DFT results

Within DFT-r2SCAN, rhombohedral AuRhO<sub>2</sub> [R-3m, #166] is found to have a G of 51 GPa and a Young's modulus of 141 GPa.

wurtzite GaN [P63mc] was studied in r2SCAN+rVV10, where its G equals 114 GPa and its Young's modulus equals 287 GPa. Measurements on GaN (P63mc) find a shear modulus of 121 GPa (wurtzite, single crystal, indentation) and a Young's modulus of 295 GPa (nanoindentation).